Relaxed structures from a DFT study of interstitial Zn at the 90° Shockley partial in Si (Fd-3m)

They can include metastable forms and reference structures, such as a clean host or a free molecule. Learned potentials proposed many of the starting structures, and made any amorphous part.

The defect in the dipole's cell (Si576Zn, charge +1, net moment 1 μB), relaxed in r2SCAN:
577
Lattice="18.8433 -18.9121 -0.0004 21.0148 18.9121 -0.0003 0 0 15.3992" pbc="T T T"
Si 16.451 -13.002 0.037
Si 23.088 -12.983 0.043
Si 18.667 -12.209 0.034
Si 25.262 -12.142 0.041
Si 11.926 -9.858 0.026
Si 25.241 -9.801 -0.002
Si 7.475 -6.653 0.046
Si 9.706 -5.791 0.042
Si 30.67 3.434 0.024
Si 30.693 5.833 0.02
Si 32.938 6.652 0.031
Si 26.25 9.061 0.002
Si 28.489 9.861 0.028
Si 15.186 12.158 0.044
Si 21.764 12.201 0.029
Si 17.378 12.942 0.011
Si 23.976 12.995 0.04
Si 17.31 15.276 0.027
Si 21.01 -16.151 0.087
Si 16.551 -15.361 0.075
Si 9.697 -3.374 0.063
Si 31.97 -2.864 0.136
Si 5.076 -2.748 0.098
Si 38.089 -0.409 0.09
Si 35.883 0.387 0.063
Si 35.358 2.719 0.078
Si 8.642 2.898 0.128
Si 4.343 3.573 0.095
Si 23.883 15.355 0.075
Si 19.467 16.137 0.061
Si 4.745 -0.393 0.247
Si 2.49 0.403 0.168
Si 9.089 0.62 0.526
Si 32.647 -0.608 0.74
Si 11.356 0.627 1.424
Si 15.735 -0.401 1.698
Si 19.886 -3.556 1.843
Si 13.147 -3.479 1.824
Si 15.446 -2.747 1.825
Si 22.12 -2.746 1.844
Si 22.371 -0.394 1.788
Si 28.913 -0.427 1.762
Si 17.995 0.389 1.768
Si 24.619 0.41 1.763
Si 18.274 2.738 1.827
Si 24.942 2.754 1.849
Si 11.77 2.909 1.787
Si 20.509 3.543 1.843
Si 13.984 3.594 1.81
Si 15.268 -9.88 1.922
Si 21.951 -9.842 1.922
Si 28.52 -9.794 1.878
Si 17.505 -9.083 1.916
Si 24.149 -9.026 1.918
Si 30.742 -6.784 1.884
Si 17.545 -6.714 1.879
Si 24.176 -6.679 1.886
Si 13.083 -5.86 1.877
Si 19.779 -5.917 1.877
Si 26.387 -5.893 1.875
Si 26.469 -3.546 1.855
Si 28.689 -2.795 1.887
Si 34.781 -0.594 1.862
Si 27.236 3.497 1.86
Si 14.048 5.933 1.851
Si 20.624 5.9 1.876
Si 27.32 5.875 1.894
Si 16.255 6.694 1.874
Si 22.855 6.697 1.888
Si 9.683 6.801 1.867
Si 16.284 9.037 1.915
Si 22.897 9.059 1.92
Si 11.903 9.81 1.876
Si 18.483 9.834 1.919
Si 25.127 9.848 1.931
Si 17.694 -16.155 2
Si 19.891 -15.354 2.004
Si 19.785 -12.998 1.963
Si 15.272 -12.266 1.951
Si 21.984 -12.197 1.962
Si 10.81 -9.032 1.951
Si 10.826 -6.626 1.955
Si 32.93 -6.013 1.989
Si 6.321 -5.886 1.976
Si 6.251 -3.515 2.011
Si 35.097 -2.904 1.977
Si 8.47 -2.651 2.024
Si 31.716 2.662 2.013
Si 5.437 2.768 2.029
Si 34.066 3.389 1.977
Si 7.564 3.662 2.039
Si 34.045 5.806 1.956
Si 7.505 5.994 1.971
Si 29.579 6.638 1.957
Si 29.602 9.039 1.955
Si 18.458 12.184 1.954
Si 25.11 12.217 1.961
Si 20.652 12.987 1.96
Si 20.555 15.341 1.994
Si 22.746 16.146 2.008
Si 32.916 -3.688 2.099
Si 1.424 -0.407 2.09
Si 39.03 0.398 2.067
Si 5.81 0.421 2.196
Si 31.132 0.354 2.257
Si 8.089 -0.313 2.385
Si 12.371 -0.307 3.42
Si 14.663 0.401 3.598
Si 12.026 -2.65 3.74
Si 19.062 -0.408 3.704
Si 25.59 -0.397 3.715
Si 21.31 0.404 3.722
Si 27.8 0.387 3.657
Si 14.989 2.745 3.727
Si 10.769 3.759 3.737
Si 18.625 -9.861 3.844
Si 25.223 -9.825 3.846
Si 14.16 -9.063 3.842
Si 20.842 -9.063 3.84
Si 27.42 -9.049 3.805
Si 14.193 -6.68 3.805
Si 20.873 -6.705 3.806
Si 27.423 -6.729 3.798
Si 29.642 -6.055 3.797
Si 16.447 -5.913 3.798
Si 23.087 -5.899 3.805
Si 29.658 -3.749 3.797
Si 16.545 -3.549 3.757
Si 23.183 -3.545 3.773
Si 18.805 -2.76 3.764
Si 25.4 -2.752 3.77
Si 28.308 2.706 3.821
Si 21.59 2.754 3.768
Si 17.211 3.532 3.756
Si 23.846 3.551 3.78
Si 17.319 5.888 3.795
Si 23.958 5.912 3.811
Si 10.775 6.064 3.78
Si 12.993 6.74 3.781
Si 19.534 6.687 3.806
Si 26.21 6.684 3.826
Si 19.575 9.043 3.84
Si 12.999 9.06 3.805
Si 15.201 9.816 3.848
Si 21.787 9.842 3.85
Si 21.006 -16.157 3.935
Si 16.514 -15.384 3.902
Si 16.43 -13.02 3.878
Si 23.08 -12.994 3.892
Si 18.65 -12.224 3.877
Si 25.252 -12.159 3.889
Si 11.923 -9.866 3.87
Si 7.476 -6.655 3.896
Si 9.708 -5.792 3.892
Si 9.699 -3.375 3.913
Si 5.075 -2.751 3.947
Si 37.862 -0.421 3.94
Si 35.532 0.345 3.926
Si 35.301 2.713 3.898
Si 4.338 3.566 3.943
Si 30.68 5.828 3.913
Si 32.93 6.641 3.883
Si 26.25 9.062 3.854
Si 28.49 9.86 3.882
Si 15.18 12.146 3.906
Si 21.763 12.201 3.882
Si 17.358 12.96 3.892
Si 23.975 12.994 3.891
Si 23.881 15.352 3.926
Si 19.439 16.148 3.921
Si 31.777 -2.867 3.998
Si 2.493 0.4 4.016
Si 8.644 2.897 3.977
Si 30.64 3.429 3.957
Si 17.284 15.303 3.95
Si 4.747 -0.395 4.096
Si 31.172 -0.621 4.426
Si 9.093 0.619 4.375
Si 11.359 0.627 5.274
Si 28.959 -0.648 5.381
Si 15.735 -0.401 5.551
Si 17.994 0.388 5.624
Si 11.77 2.91 5.637
Si 28.517 -9.797 5.728
Si 30.736 -6.788 5.733
Si 17.554 -6.702 5.729
Si 24.149 -6.71 5.734
Si 13.085 -5.862 5.726
Si 19.786 -5.911 5.728
Si 26.353 -5.946 5.72
Si 19.89 -3.552 5.695
Si 26.4 -3.615 5.698
Si 13.148 -3.48 5.674
Si 28.605 -2.934 5.69
Si 15.446 -2.748 5.676
Si 22.123 -2.745 5.697
Si 22.351 -0.392 5.662
Si 24.583 0.42 5.652
Si 18.274 2.736 5.679
Si 24.928 2.762 5.715
Si 20.508 3.542 5.697
Si 27.215 3.523 5.743
Si 13.983 3.594 5.66
Si 14.047 5.933 5.702
Si 20.624 5.9 5.728
Si 16.255 6.693 5.726
Si 22.855 6.697 5.741
Si 9.682 6.799 5.717
Si 11.901 9.808 5.73
Si 17.67 -16.158 5.833
Si 19.873 -15.362 5.844
Si 13.081 -13.029 5.81
Si 19.772 -13.007 5.808
Si 15.308 -12.222 5.8
Si 21.972 -12.21 5.808
Si 15.288 -9.85 5.771
Si 21.936 -9.857 5.77
Si 17.52 -9.066 5.764
Si 24.132 -9.051 5.767
Si 10.812 -9.034 5.8
Si 10.829 -6.628 5.803
Si 32.914 -5.985 5.822
Si 6.323 -5.888 5.826
Si 34.163 3.51 5.833
Si 27.312 5.892 5.761
Si 7.504 5.993 5.82
Si 29.573 6.65 5.828
Si 16.283 9.035 5.768
Si 29.601 9.047 5.814
Si 22.898 9.058 5.771
Si 18.482 9.831 5.771
Si 25.128 9.848 5.783
Si 18.455 12.181 5.81
Si 25.112 12.217 5.811
Si 20.646 12.994 5.808
Si 20.549 15.352 5.845
Si 32.859 -3.652 5.901
Si 6.254 -3.516 5.859
Si 34.991 -2.778 5.854
Si 8.473 -2.651 5.872
Si 1.385 -0.409 5.905
Si 34.569 -0.437 5.949
Si 38.969 0.391 5.864
Si 31.93 2.677 5.871
Si 5.438 2.767 5.877
Si 7.565 3.662 5.888
Si 22.742 16.148 5.853
Si 5.817 0.422 6.04
Si 8.094 -0.313 6.233
Si 32.295 0.341 6.21
Si 12.371 -0.307 7.27
Si 28.011 0.319 7.362
Si 25.723 -0.401 7.509
Si 14.662 0.402 7.451
Si 27.423 -6.732 7.647
Si 29.643 -6.051 7.649
Si 16.45 -5.91 7.649
Si 29.649 -3.746 7.63
Si 16.547 -3.547 7.609
Si 23.192 -3.538 7.626
Si 18.807 -2.759 7.617
Si 12.027 -2.65 7.59
Si 25.411 -2.746 7.614
Si 19.056 -0.407 7.565
Si 21.301 0.405 7.589
Si 14.987 2.747 7.578
Si 28.38 2.665 7.623
Si 21.586 2.754 7.625
Si 17.21 3.53 7.607
Si 23.841 3.555 7.642
Si 10.768 3.76 7.588
Si 17.318 5.885 7.645
Si 10.775 6.065 7.631
Si 12.993 6.741 7.632
Si 16.451 -12.996 7.73
Si 23.077 -12.996 7.739
Si 18.667 -12.209 7.729
Si 25.25 -12.161 7.738
Si 11.928 -9.855 7.724
Si 18.634 -9.849 7.695
Si 25.222 -9.827 7.696
Si 14.167 -9.056 7.693
Si 20.849 -9.056 7.692
Si 27.419 -9.051 7.657
Si 7.477 -6.652 7.749
Si 14.196 -6.675 7.657
Si 20.879 -6.698 7.658
Si 23.094 -5.894 7.656
Si 9.709 -5.792 7.741
Si 30.709 5.801 7.749
Si 23.957 5.915 7.667
Si 19.533 6.685 7.656
Si 26.207 6.694 7.685
Si 32.945 6.657 7.736
Si 19.575 9.041 7.689
Si 12.999 9.062 7.657
Si 26.25 9.069 7.709
Si 15.197 9.832 7.693
Si 21.786 9.844 7.697
Si 28.49 9.864 7.738
Si 15.171 12.167 7.74
Si 21.763 12.204 7.726
Si 17.349 12.987 7.728
Si 23.975 12.997 7.737
Si 21 -16.156 7.775
Si 16.55 -15.356 7.76
Si 9.701 -3.376 7.762
Si 31.778 -2.878 7.838
Si 5.077 -2.748 7.791
Si 37.949 -0.403 7.817
Si 2.478 0.399 7.834
Si 35.691 0.397 7.826
Si 35.352 2.753 7.764
Si 8.643 2.898 7.827
Si 30.715 3.386 7.775
Si 4.334 3.564 7.787
Si 17.256 15.339 7.767
Si 23.885 15.356 7.77
Si 19.43 16.153 7.77
Si 4.739 -0.394 7.927
Si 31.341 -0.597 8.243
Si 9.095 0.621 8.223
Si 11.358 0.629 9.124
Si 29.084 -0.608 9.192
Si 15.731 -0.401 9.405
Si 26.437 -3.584 9.541
Si 13.147 -3.479 9.525
Si 19.897 -3.547 9.547
Si 28.652 -2.889 9.533
Si 15.446 -2.747 9.527
Si 22.134 -2.741 9.548
Si 22.407 -0.392 9.495
Si 17.989 0.389 9.48
Si 24.671 0.404 9.458
Si 18.27 2.737 9.531
Si 11.769 2.912 9.488
Si 20.503 3.542 9.549
Si 13.982 3.598 9.512
Si 15.295 -9.841 9.622
Si 21.947 -9.845 9.621
Si 28.519 -9.795 9.579
Si 17.527 -9.059 9.616
Si 24.143 -9.038 9.617
Si 30.741 -6.781 9.584
Si 17.559 -6.696 9.58
Si 24.166 -6.694 9.585
Si 13.085 -5.86 9.577
Si 19.792 -5.906 9.579
Si 26.372 -5.922 9.569
Si 24.963 2.751 9.55
Si 27.264 3.492 9.554
Si 14.045 5.938 9.555
Si 20.622 5.898 9.578
Si 27.332 5.871 9.595
Si 16.253 6.697 9.572
Si 22.851 6.7 9.591
Si 9.682 6.801 9.568
Si 16.282 9.039 9.608
Si 22.897 9.062 9.619
Si 11.902 9.814 9.582
Si 18.481 9.838 9.612
Si 25.125 9.854 9.633
Si 18.456 12.19 9.641
Si 17.701 -16.144 9.689
Si 19.896 -15.35 9.697
Si 13.094 -13.016 9.663
Si 19.787 -12.995 9.659
Si 15.321 -12.211 9.652
Si 21.984 -12.199 9.659
Si 10.815 -9.03 9.652
Si 10.829 -6.625 9.655
Si 32.922 -5.98 9.672
Si 6.321 -5.881 9.674
Si 32.871 -3.646 9.743
Si 6.253 -3.51 9.706
Si 35.009 -2.772 9.699
Si 8.473 -2.65 9.72
Si 39.057 0.411 9.718
Si 31.972 2.657 9.721
Si 5.433 2.768 9.725
Si 34.187 3.527 9.687
Si 7.561 3.662 9.737
Si 7.503 5.994 9.67
Si 29.593 6.629 9.665
Si 29.609 9.035 9.66
Si 25.111 12.222 9.659
Si 20.651 12.993 9.653
Si 20.558 15.348 9.681
Si 22.75 16.148 9.698
Si 1.44 -0.403 9.758
Si 34.674 -0.419 9.789
Si 5.811 0.421 9.879
Si 8.089 -0.312 10.076
Si 32.417 0.33 10.071
Si 12.365 -0.307 11.121
Si 28.063 0.354 11.176
Si 14.655 0.402 11.301
Si 12.024 -2.65 11.441
Si 19.078 -0.406 11.407
Si 25.768 -0.393 11.356
Si 21.336 0.401 11.422
Si 14.986 2.746 11.428
Si 10.766 3.761 11.438
Si 18.642 -9.841 11.546
Si 25.228 -9.819 11.547
Si 14.17 -9.052 11.544
Si 20.857 -9.049 11.543
Si 27.425 -9.04 11.507
Si 14.198 -6.672 11.507
Si 20.889 -6.691 11.509
Si 27.433 -6.718 11.498
Si 29.653 -6.033 11.501
Si 16.452 -5.907 11.5
Si 23.105 -5.886 11.506
Si 29.67 -3.723 11.482
Si 16.549 -3.544 11.459
Si 23.211 -3.529 11.475
Si 18.811 -2.757 11.466
Si 25.437 -2.736 11.462
Si 28.404 2.686 11.473
Si 21.596 2.753 11.467
Si 17.207 3.534 11.457
Si 23.853 3.547 11.473
Si 17.316 5.89 11.494
Si 23.961 5.91 11.508
Si 10.774 6.067 11.482
Si 12.991 6.748 11.486
Si 19.532 6.686 11.502
Si 26.212 6.683 11.518
Si 19.576 9.04 11.53
Si 12.998 9.072 11.511
Si 15.203 9.825 11.539
Si 21.787 9.844 11.546
Si 21.008 -16.151 11.632
Si 16.572 -15.344 11.613
Si 16.464 -12.986 11.582
Si 23.083 -12.989 11.592
Si 18.678 -12.2 11.581
Si 25.255 -12.154 11.59
Si 11.931 -9.852 11.576
Si 7.475 -6.649 11.593
Si 9.707 -5.79 11.591
Si 9.697 -3.374 11.613
Si 5.079 -2.747 11.642
Si 38.034 -0.4 11.649
Si 35.811 0.419 11.628
Si 35.38 2.763 11.611
Si 30.747 3.373 11.621
Si 4.34 3.57 11.642
Si 30.723 5.796 11.599
Si 32.954 6.662 11.587
Si 26.251 9.063 11.551
Si 28.489 9.867 11.576
Si 15.187 12.156 11.578
Si 21.766 12.202 11.573
Si 17.365 12.977 11.57
Si 23.977 12.997 11.587
Si 17.29 15.326 11.594
Si 23.887 15.355 11.618
Si 19.458 16.149 11.61
Si 31.806 -2.87 11.692
Si 2.514 0.407 11.69
Si 8.64 2.9 11.676
Si 4.76 -0.391 11.782
Si 31.42 -0.578 12.107
Si 9.083 0.621 12.074
Si 29.06 -0.606 13.044
Si 11.35 0.627 12.974
Si 15.734 -0.401 13.248
Si 22.421 -0.391 13.342
Si 17.994 0.389 13.318
Si 24.69 0.407 13.304
Si 11.766 2.909 13.336
Si 28.523 -9.784 13.431
Si 30.747 -6.754 13.442
Si 17.561 -6.695 13.43
Si 24.169 -6.692 13.438
Si 13.084 -5.86 13.427
Si 19.794 -5.904 13.428
Si 26.377 -5.92 13.422
Si 26.437 -3.585 13.401
Si 13.146 -3.479 13.374
Si 19.902 -3.545 13.394
Si 28.653 -2.886 13.391
Si 15.445 -2.747 13.375
Si 22.141 -2.739 13.395
Si 18.274 2.738 13.376
Si 24.954 2.755 13.393
Si 20.509 3.544 13.392
Si 27.243 3.501 13.388
Si 13.981 3.594 13.36
Si 14.046 5.933 13.401
Si 20.624 5.901 13.425
Si 27.324 5.878 13.438
Si 16.253 6.697 13.424
Si 22.855 6.697 13.436
Si 9.684 6.809 13.42
Si 11.902 9.833 13.438
Si 17.7 -16.146 13.548
Si 13.104 -13.013 13.515
Si 19.787 -12.994 13.514
Si 15.328 -12.208 13.504
Si 21.985 -12.197 13.512
Si 15.297 -9.839 13.473
Si 21.949 -9.844 13.474
Si 17.529 -9.057 13.466
Si 10.813 -9.03 13.501
Si 24.146 -9.034 13.469
Si 10.827 -6.624 13.505
Si 32.946 -6.002 13.514
Si 6.321 -5.885 13.525
Si 35.059 -2.796 13.525
Si 34.212 3.529 13.541
Si 7.507 5.999 13.522
Si 29.579 6.65 13.491
Si 16.283 9.04 13.461
Si 29.602 9.048 13.498
Si 22.897 9.059 13.468
Si 18.487 9.825 13.458
Si 25.127 9.848 13.48
Si 18.468 12.17 13.481
Si 25.11 12.218 13.509
Si 20.657 12.987 13.502
Si 20.568 15.341 13.53
Si 22.758 16.147 13.548
Si 19.895 -15.348 13.553
Si 32.927 -3.678 13.562
Si 6.25 -3.513 13.559
Si 8.469 -2.649 13.573
Si 1.469 -0.401 13.608
Si 34.837 -0.43 13.557
Si 39.102 0.416 13.564
Si 31.997 2.678 13.588
Si 5.437 2.771 13.579
Si 7.564 3.666 13.59
Si 5.807 0.423 13.744
Si 8.085 -0.312 13.934
Si 32.63 0.377 13.892
Zn 30.488 -0.74 14.993
Si 12.368 -0.307 14.969
Si 14.66 0.402 15.147
Si 28.01 0.353 15.099
Si 19.069 -0.407 15.248
Si 25.719 -0.404 15.239
Si 16.449 -5.911 15.349
Si 16.547 -3.547 15.307
Si 23.2 -3.535 15.328
Si 18.807 -2.758 15.311
Si 25.426 -2.746 15.322
Si 12.024 -2.65 15.29
Si 21.321 0.404 15.258
Si 14.988 2.746 15.276
Si 28.356 2.701 15.31
Si 21.593 2.754 15.314
Si 17.21 3.533 15.304
Si 23.851 3.549 15.322
Si 10.768 3.759 15.287
Si 17.318 5.889 15.343
Si 10.775 6.064 15.33
Si 12.994 6.74 15.33
Si 18.635 -9.85 15.397
Si 14.164 -9.059 15.394
Si 20.851 -9.053 15.393
Si 27.443 -9.011 15.359
Si 14.195 -6.676 15.357
Si 20.883 -6.696 15.359
Si 27.461 -6.677 15.353
Si 29.687 -5.959 15.364
Si 23.099 -5.89 15.357
Si 29.729 -3.609 15.369
Si 23.96 5.911 15.358
Si 19.534 6.688 15.354
Si 26.212 6.682 15.369
Si 19.575 9.044 15.387
Si 13.002 9.061 15.354
Si 15.202 9.825 15.394
Si 21.788 9.842 15.397
